## YMnGa3 (space group P4/mmm)
DFT-PBE results
total magnetic moment per atom: 0.15 μB per atom

## MnCo (space group P4/mmm)
DFT (r2SCAN) results
total magnetic moment per atom: 1.31 μB per atom